{"compound": "Cs3KAu2Bi2", "space_group": "Pm", "method": "hybrid DFT (HSE06)", "mixing enthalpy with respect to Cmcm Cs2AuBi and Cmcm K2AuBi [meV atom⁻¹]": 7.792}